First-principles data

## Ti3GaCN (P-3m1, No. 164)
r²SCAN results
elastic constant (C11): 372 GPa
elastic constant (C12): 82.9 GPa
elastic constant (C13): 102 GPa
elastic constant (C33): 321 GPa
elastic constant (C44): 135 GPa
elastic constant (C14): 3.9 GPa

## rubidium sodium nickel oxide (RbNa2NiO2) (I4/mmm, No. 139)
r²SCAN results
electron effective mass: 29.00 m_e

## yttrium silver selenide (YAgSe2) (P2_12_12_1, No. 19)
r²SCAN results
gap slope with pressure: -47.5 meV/GPa
theoretical gap slope with log volume: 2.68 eV
theoretical least direct gap slope with log volume: 2.68 eV
hydrostatic bulk modulus: 56.4 GPa

## K2Ge4O7 (P-3m1)
r2SCAN + spin-orbit coupling results
valence spin splitting: 0.00 meV
valence spin splitting coefficient α: 0.00 eV Å
conduction spin splitting: 0.00 meV
conduction spin splitting coefficient α: 0.00 eV Å

## intermetallic PaRu3 (Pm-3m, No. 221)
r²SCAN results
states at the Fermi level: 1.01 per eV per atom

## intermetallic Ti4AgIn3 (I4/mmm, No. 139)
r²SCAN results
volume: 18.8 Å³/atom

## barium bismuth iron oxide (Ba3Bi2FeO9) (P-3m1, No. 164)
r2SCAN+U results
field gradient Vzz (Bi): 1.29 ×10²¹ V/m²
field gradient's asymmetry (Bi): 0.06
quadrupole coupling size (Bi): 13.2 MHz
highest NQR line (Bi): 2.20 MHz
field gradient Vzz (Fe): 0.60 ×10²¹ V/m²
field gradient's asymmetry (Fe): 0.37

## Pd6SiBi2 (Immm)
r²SCAN results
interband ε2 (3 eV): 11
interband ε2 (5 eV): 6.1

## CaMoO4 (I41/amd)
r2SCAN shifted to the HSE06 gap results
refractive index at 589 nm (across c): 1.93
refractive index at 589 nm (along c): 2.04
measured: CaMoO4 (I41/a): refractive index 2.0616 (at 404.66 nm, along c, 292.65 K); CaMoO4 (powellite, I41/a): refractive index 1.97 (at 589 nm, in the basal plane)

## strontium iridium niobium oxide (Sr2IrNbO6) (P2_1/m, No. 11)
r²SCAN results
distance to the next valence band: 0.28 eV

## AuSnTe3 (P-1)
r2SCAN+rVV10 results
states at Fermi level with spin-orbit coupling: 0.22 per eV per atom

## C14H14FNO2 (P-1, No. 2)
r2SCAN+rVV10 results
mean Bader charge (C): 0.28 e
mean Bader charge (H): 0.04 e
mean Bader charge (O): -1.23 e
mean Bader charge (N): -1.32 e
mean Bader charge (F): -0.69 e

## platinum aluminum silicide (Pt3Al5Si) (C2/c, No. 15)
r²SCAN results
permittivity at 633 nm (ε1): -14
permittivity at 633 nm (ε2): 4.6

## Ti2Mo3Si4 (P21/c)
r²SCAN results
nearest neighbours (Si–Si): 2.41 Å
nearest neighbours (Mo–Si): 2.43 Å
nearest neighbours (Ti–Si): 2.60 Å

## Ba4AsCl5 (Immm, No. 71)
r2SCAN+rVV10 shifted to the HSE06 gap results
theoretical onset above band gap: 0.00 eV
onset of direct absorption at 10 per μm: 3.10 eV
direct absorption at 589 nm: 0.00 per μm
efficiency of an ideal solar cell 0.5 μm thick by direct absorption: 17.2 %

## CaPtGe2Si (I4mm, No. 107)
r²SCAN results
interband ε2 (0.5 eV): 40
interband ε2 (0.75 eV): 41
interband ε2 (1 eV): 35
interband ε2 (1.25 eV): 30
interband ε2 (1.5 eV): 23
interband ε2 (2 eV): 13

## La4IrPd (P21/m)
r²SCAN results
resistivity times mean free path along worst axis: 22.1 ×10⁻¹⁶ Ω m²

## Ca2OsO6 (P42/mnm)
r2SCAN + spin-orbit coupling results
r2SCAN gap with the coupling: 1.09 eV

## intermetallic MnCo2 (Cmcm, No. 63)
r²SCAN results
formation energy: -0.14 eV/atom

## magnesium zirconium sulfide (Mg6ZrS8) (Fm-3m, No. 225)
r²SCAN results
theoretical band gap: 2.40 eV

## Tl2Sn(BO3)2 (R-3m, No. 166)
r²SCAN results
r2SCAN gap without the coupling: 3.63 eV

## CmPoCl (Pnma, No. 62)
r2SCAN+rVV10 results
largest spin moment within a sphere: 6.80 μB
best other order less best altermagnet: -0.7 meV per magnetic atom

## ZrTi4Ru (C2/m)
r²SCAN results
electrons per atom (filled shells, Zr 4d): 3.2
band centre from the Fermi level (filled shells, Zr 4d): -1.87 eV
electrons per atom (filled shells, Ti 3d): 2.9
band centre from the Fermi level (filled shells, Ti 3d): -1.46 eV
electrons per atom (filled shells, Ru 4d): 7.4
band centre from the Fermi level (filled shells, Ru 4d): -2.82 eV

## intermetallic Fe2Ni3Ga (P-3m1, No. 164)
r²SCAN results
nearest neighbours (Fe–Ni): 2.39 Å
nearest neighbours (Ni–Ga): 2.46 Å